When the elementary step MoOCl4* → MoOCl3* + Cl* on Cl-covered Mo(321) with 7.2 preadsorbed Cl atoms per nm² (surface cell area 1.11 nm²) is calculated with rev-vdW-DF2 (remark: this method missed its lab check on clean surfaces' barriers; an adsorbed state may be short-lived; it may split as it lands; the saddle has no imaginary mode on a rigid slab; the layer rearranges into a higher form than its reference, and a lower one may exist), the activation barrier relative to the adsorbed reactant is 0.20 eV.